Calculated properties

Compound & System & Theory & Remark & Arrhenius activation energy of desorption of the gaseous product (250 °C) [eV] & Log10 of the rate constant of desorption of the gaseous product in s⁻¹ (250 °C) \\
\hline
methylated amorphous SiO2 (a model of SiOCH), with 2.8 Si-CH3 and 1.4 OH per nm² & reaction [C4H9O3P]H* + Hf(NMe2)4 → [C4H9O3P]Hf(NMe2)3* + HNMe2 (Hf(NMe2)4 = tetrakis(dimethylamido)hafnium) at a full inhibitor layer of butylphosphonic acid (bound by BuPO3H2 + OH* → PC4H10O3* + H2O; 0.7 per nm²), 1.45 nm² cell, gas at 10 Pa & transition-state theory on HSE06-D3(BJ)//r2SCAN+rVV10 & not checked against measurements; one patch of a glass that a learned potential made; the slab may have a lower form; with estimated vibrations & 0.65 & 11.4 \\